First-principles data

With TASK, we obtain for an O vacancy in the interfacial region of orthorhombic Hf0.5Zr0.5O2(100) on amorphous Al2O3 (distance to interface 1 = 5.1 Å, in a-Al2O3, Al coordination number 3) (remark: one site in one model; a metastable level in HSE06; a nearby site is lower; a lower state of another sort isn't counted; a lower structure may be missing; the same calculation in HSE06 missed its lab check) a trap level Et(+2/+1) referenced to EV of orthorhombic Hf0.5Zr0.5O2 of 4.86 eV.
With hybrid DFT (HSE06), we obtain for an O vacancy in the interfacial region of orthorhombic Hf0.5Zr0.5O2(100) on amorphous SiO2 (orthorhombic Hf0.5Zr0.5O2 side, distance to interface 1 = 1.8 Å) (remark: one site in one model; a metastable level; this method missed its lab check) a trap level Et(+1/0) referenced to EV of orthorhombic Hf0.5Zr0.5O2 of 3.99 eV, a trap level Et(0/-1) referenced to EV of orthorhombic Hf0.5Zr0.5O2 of 5.26 eV and a trap level Et(-1/-2) referenced to EV of orthorhombic Hf0.5Zr0.5O2 of 5.03 eV.